Crystal & Symmetry & Case & Method & Remark & Result \\
\hline
individual Re atom on a free-standing 1H-MoS$_2$ membrane with a hole of one Mo atom and the six S atoms bonded to it & - & - & RPBE on r²SCAN+rVV10 geometries & the same calculation in r2SCAN+rVV10 missed its lab check; includes a lasting relaxation of the sheet; the empty opening is metastable; a second code binds it more weakly; a lower state that displaces an atom of the sheet isn't counted & E$_{ads}$ at the most favorable site, referenced to the isolated atom, positive for binding 7.28 eV \\
Cl-for-O substitution in the Mo(110)/a-SiO$_2$/Mo(110) stack (excess O: 1.8 nm⁻²) & - & in a-SiO$_2$, 8.7 Å from the outermost atomic plane of the electrode at interface 1, coordinated by 2 Si, 8.9×10¹³ cm⁻² & LAK & one site in one model; the defect moves or rebonds away from this site; includes a wider rearrangement of the stack; a lone defect's would differ; not checked against measurements & formation energy with E$_F$ at the electrode Fermi level, relative to Cl$_2$ and O$_2$ molecules 4.81 eV \\
interstitial H in amorphous In-W-O with an In/W atomic ratio of 14/1 & - & 156-atom model no. 1 & r²SCAN + transition-state theory & a learned potential made the glass; the activation energy is too high, to judge by measurements & lg(D / cm² s⁻¹) at 100 °C for q = +1 -19.5; lg(D / cm² s⁻¹) at 200 °C for q = +1 -15.7; lg(D / cm² s⁻¹) at 300 °C for q = +1 -13.3; lg(D / cm² s⁻¹) at 400 °C for q = +1 -11.5 \\
gas-phase release of a singly charged fluorine cation from MoOF$_4$⁺ to form MoOF$_3$ & - & - & ωB97M-V//ωB97X-D3(BJ) & not checked against measurements & D(0 K) 8.43 eV \\
α-cristobalite SiO$_2$(101) surface with a single-silanol density of 4.9 nm⁻² & - & reaction O-Sn(NMe2)3* + H2O + H2O → O-Sn(NMe2)2(OH)* + HNMe2 + H2O (co-reactant's ligand exchange; following O-H* + Sn(NMe2)4 → O-Sn(NMe2)3* + HNMe2; the grafted Sn is bonded to one O of the surface), 1.63 nm² slab cell & r²SCAN+rVV10 & - & net Bader charge of the reacting Sn atom at the saddle point 2.28 e; net Bader charge of the reacting N atom at the saddle point -1.19 e \\
gaseous Ni(dmamp)⁻ & - & triplet, anion of: (1-dimethylamino-2-methyl-2-propoxo)nickel & ωB97X-D3(BJ) & a ground state's spin is unsure & zero-point vibrational energy (ZPVE) 5.429 eV \\
amorphous MoO3 with 4.1 OH per nm² (a model of molybdenum's native oxide) versus methylated amorphous SiO2 (a model of SiOCH), with 2.8 Si-CH3 and 1.4 OH per nm² & - & initial uptake of bis(ethylcyclopentadienyl)ruthenium with no inhibitor, precursor at 10 Pa & transition-state theory on optB88-vdW//r²SCAN+rVV10 (no better than guessing on published processes) & r2SCAN+rVV10 missed its lab check on sticking probabilities; first steps on ideal surfaces, not a film's selectivity; one patch of a glass that a learned potential made; the limits are for a further step that takes 1 s or no time; the slab may have a lower form; this approach missed its lab check on selectivity; uptake on SiOCH may be too high & lower-bound log₁₀ uptake-rate ratio, oxidised Mo/SiOCH, at 150 °C 14.4; lower-bound log₁₀ uptake-rate ratio, oxidised Mo/SiOCH, at 250 °C 11.8; upper limit of log10 of the uptake rate on oxidized Mo over that on SiOCH at 150 °C 18.1; upper limit of log10 of the uptake rate on oxidized Mo over that on SiOCH at 250 °C 14.7 \\
amorphous In2O3 & - & O atom (bonded to 4 In; to 3 In without the defect; 3.32 Å from the defect) at interstitial H (charge +1; as a hydroxyl; nearest metals In at 2.5 Å, In at 2.6 Å, In at 2.7 Å, In at 2.7 Å and In at 2.7 Å) & r2SCAN meta-GGA & not checked against measurements; a learned potential made the glass; without the cell's charged background, about 0.2 eV higher per unit of positive charge; with the core hole its sign may differ & initial-state O 1s core-level shift (CLS) from the mean O binding energy in the defect-free film -0.12 eV; initial-state O 1s core-level binding energy shift relative to the same atom in the defect-free structure -0.26 eV \\
a bilayer of WSSe (S-W-Se from the bottom) on WSe2 in AbA AbA stacking & - & sites lettered from the bottom, anions in capitals, strained to a common lattice & HSE06-D3(BJ) on r²SCAN+rVV10 geometries & not checked against measurements & electrostatic potential difference (vacuum above minus vacuum below) 717.1 mV \\
dissociation of gaseous GaCl$_3$(PH$_3$) into GaCl$_3$ and PH$_3$ & - & - & CCSD(T)//ωB97X-D3(BJ) & not checked against measurements & bond dissociation energy at 0 K 0.67 eV \\
clean Si(001)-2×1, strained by −3.0% in its plane & - & reaction GeH4(g) → GeH3* + H* (dissociative adsorption) at the two atoms of one dimer (bare Si and bare Si), 2.22 nm² cell & transition-state theory on HSE06-D3(BJ)//r²SCAN+rVV10 & r2SCAN+rVV10 missed its lab check on barriers & log10 of the surface reaction rate constant in s⁻¹, starting from the adsorbed state, at 800 °C 10.3; log10 of the surface reaction rate constant in s⁻¹, starting from the adsorbed state, at 1000 °C 10.6 \\
splitting of chemisorbed SiF$_2$I into adsorbed SiF$_2$ and an iodine adatom on Si-terminated MoSi$_2$(112) with the tetragonal structure & - & - & r²SCAN+rVV10//rev-vdW-DF2 & not checked against measurements & reaction energy at infinite separation of the adsorbed species -0.35 eV \\
CH$_3$-covered N/Ti-terminated TiN(100) & - & simulation cell of 1.07 nm² in the surface plane & RPBE//rev-vdW-DF2 & not checked against measurements & mean energy of adsorption per adsorbed species at 9.3 nm⁻² (more negative = stronger binding, zero = unbound) -0.83 eV; mean energy of adsorption per adsorbed species at 10.2 nm⁻² (more negative = stronger binding, zero = unbound) -0.64 eV \\
aqueous cleavage of the Hf-O bond of Hf(OH)3-OAl(OH)2(H2O) (a cluster model of doped or mixed HfO2) by acid hydrolysis with H3O⁺ & - & hydrolysis in 1 M etchant with 3 extra explicit solvent waters & PBE0-D3(BJ)/SMD//B3LYP-D4 & this method missed its lab check; the change with temperature is unreliable; the metal has fewer neighbors than in many solids, so may react far more easily than its film; the metal may hold too few waters; ωB97M-V's barriers on metals are below measured ones; forms with a further bridge, which can be much lower, were left out & log₁₀(k$_{TST}$/s⁻¹) per bond (80 °C, [etchant] = 1 M) 5.4; log₁₀(k$_{TST}$/s⁻¹) per bond (160 °C, [etchant] = 1 M) 6.6 \\
amorphous multicomponent oxide with In, Ga and Zn cations in a mole ratio of 1:1:2 & - & Ga atom (bonded to 4 O; 3.74 Å from the defect) (the higher in coupling of 2 such) at an O vacancy holding one H (charge +1; as H on metal; the missing O was bonded to 1 In and 2 Zn; nearest metals Zn at 1.8 Å, Zn at 1.9 Å, In at 2.8 Å, Zn at 2.8 Å and Zn at 3.3 Å) & HSE06 on r²SCAN geometries & such values missed their lab check; a learned potential made the glass & ⁷¹Ga QCC (C_Q) 14.9 MHz \\
the gas-phase dissociation TaCl3(OEt) → TaCl2(OEt) + Cl & - & - & ωB97M-V//ωB97X-D3(BJ) & not checked against measurements; spin-contaminated & bond dissociation energy at 0 K 4.23 eV \\
C6* (chain) → CCCCC* + C* on Mo(110) & - & chain-C6: a chain of bare carbon atoms & rev-vdW-DF2 & this method missed its lab check & transition-state energy relative to the adsorbed reactant 1.50 eV \\
gaseous Ru(acac)(CO) & - & name: (acetylacetonato)(carbonyl)ruthenium & PBE0-D3(BJ)//ωB97X-D3(BJ) & not checked against measurements; a ground state's spin is unsure & adiabatic EA 1.18 eV \\
CH$_3$O adlayer on the Si-terminated PtSi(011) surface (axes b < a < c) & - & simulation cell of 1.58 nm² in the surface plane & optB88-vdW//rev-vdW-DF2 & not checked against measurements; the surface itself rearranges; may be far too high, as forms that rebuild the surface were set aside & adlayer formation energy per adsorbate at 7.6 nm⁻², from CH$_4$(g), H$_2$O(g) and H$_2$(g) -0.18 eV; adlayer formation energy per adsorbate at 10.1 nm⁻², from CH$_4$(g), H$_2$O(g) and H$_2$(g) 0.19 eV; adlayer formation energy per adsorbate at 10.8 nm⁻², from CH$_4$(g), H$_2$O(g) and H$_2$(g) 0.32 eV \\
phosphorus substituted for nickel at the (101) twin boundary in MnP-structured NiSi & - & 0.99 at/nm² of solute & LAK + Landauer transport & the same calculation in r2SCAN missed its lab check on pure metals' clean boundaries; a lower structure may exist; may not be converged & Δγ$_{GB}$ (specific resistance change from the clean GB) -0.030 fΩ m²; resistance–area product (RA) 1.72 fΩ m²; average reflection probability R 51.5 %; Landauer G/A 0.2994 ×10¹⁵ S/m² \\
dissociation of adsorbed IrF$_5$ into adsorbed IrF$_4$ and F on Ir(211) & - & - & rev-vdW-DF2 & this method missed its lab check & transition-state energy relative to the adsorbed reactant 0.13 eV \\
pristine (001) facet of C54-type TiSi$_2$ & - & O atom (bonded to H, and to Ti of the surface) of intact adsorbed OH, adsorbate coverage of 0.64 per nm² & r²SCAN ΔSCF on r²SCAN+rVV10 geometries & not checked against measurements; the thin slab distorts; the surface is metastable, as it has a lower form & O 1s binding energy shift relative to O bonded to 2 H in gas-phase H$_2$O, with the work function of the adsorbate-free surface added -5.19 eV; initial-state O 1s binding energy shift (vs. O bound to 2 H in gaseous H$_2$O, work function of the adsorbate-free surface added) -0.47 eV; screening contribution to the O 1s binding energy shift with respect to O bound to 2 H in gaseous H$_2$O, with the work function of the adsorbate-free surface added -4.72 eV \\
CuAl & C2/m & off-center substitutional H at the Al site, Al sublattice 2d, lattice parameter β = 125° & GGA-PBEsol & not checked against measurements & relative formation energy of H (most stable site = 0) under extreme Cu-rich conditions, at which a native defect forms at no energy cost 0.40 eV; relative formation energy of H (most stable site = 0) under extreme Al-rich conditions, at which a native defect forms at no energy cost 1.02 eV; ΔE$_f$ relative to the most stable H site (midpoint chemical potentials) 0.63 eV \\
monoclinic hafnium(IV) oxide & - & W–H complex ($\mathrm{W_{Hf}}$–$\mathrm{H_{i}}$), charge -1, C1 symmetry, local vibrational mode: the highest of 2, mainly a stretch of W-H & r2SCAN meta-GGA & - & Δω$_{harm}$ (H→D at the defect) -638.7 cm-1; ν(H)/ν(D) (harmonic, H → D at the defect) 1.409 \\
adsorbed SiCl$_4$ on clean GaSb(110) & - & not dissociated, surface concentration 0.63E14 cm-2 & r²SCAN+rVV10 & - & shortest nonbonded Cl···Ga distance between adsorbate Cl and surface Ga 3.24 Å; largest-magnitude change in Si-Cl bond length on adsorption (signed) 0.013 Å \\
gas-phase dissociative electron attachment e⁻ + SiMe2I → SiMeI + CH3⁻ & - & - & CCSD(T)//ωB97X-D3(BJ) & not checked against measurements & thermochemical onset at 0 K 2.31 eV \\
intermediate of the gas-phase ligand exchange Cu(iPr-amd) + AlH3 → CuH + AlH2(iPr-amd) & - & singlet, with both the old and the new bonds; iPr-amd: N,N'-diisopropylacetamidinate & PW6B95-D3(BJ)//ωB97X-D3(BJ) & not checked against measurements & 298 K enthalpy referenced to the isolated reactants -275.2 kJ mol⁻¹ \\
dissociative electron attachment to gas-phase SiH$_2$ yielding SiH⁻ + H & - & - & PBE0-D3(BJ)//ωB97X-D3(BJ) & not checked against measurements & thermochemical onset at 0 K 1.74 eV \\
SiO$_2$ on strained Si$_{0.75}$Ge$_{0.25}$(001), lattice-matched in-plane to Si & - & Si dangling bond (backed by two Si and one Ge, a centre of the Pb family) near the interface, 0.9 Å into the Si0.75Ge0.25 from interface 1, total charge +1, reaction: Si-H + H in a bond of the channel → bare Si + H2 & r²SCAN + harmonic transition-state theory & one path at one site in one model; a lower spin state wasn't relaxed; only H's modes are counted; no tunnelling; the same calculation in HSE06 missed its lab check & KIE (k$_H$/k$_D$) of the reverse reaction at 125 °C 2.6; KIE (k$_H$/k$_D$) of the reverse reaction at 400 °C 2.2 \\
gaseous IrHCl & - & name: chlorohydridoiridium & ωB97M-V//ωB97X-D3(BJ) & - & Ir(6s) character of the attached electron's orbital at the anion's equilibrium geometry 50 %; Ir(5d) character of the attached electron's orbital at the anion's equilibrium geometry 46 %; rms radius of the anion orbital holding the extra electron after geometry relaxation 1.6 Å \\
SiHN(C(CH$_3$)(NCH$_3$))(CH$_3$)* → Me-amd* + SiH* on the Cu(111) surface & - & Me-amd: N,N'-dimethylacetamidinate & rev-vdW-DF2 & this method missed its lab check & transition-state energy relative to the adsorbed reactant 0.46 eV \\
Pt adatom on a free-standing 1T-TiS$_2$ monolayer with a nearest-neighbour S divacancy across the layer, one vacancy in the top and one in the bottom face & - & - & rev-vdW-DF2 on r²SCAN+rVV10 geometries & not checked against measurements; the empty opening is metastable & trans-sheet penetration energy barrier measured from the as-landed position 0.82 eV \\